Simulation summary

compound & symmetry & theory & formation energy from the elements [eV atom⁻¹] \\
\hline
SmTaO4 & C2/c & DFT (r2SCAN) & -3.53 \\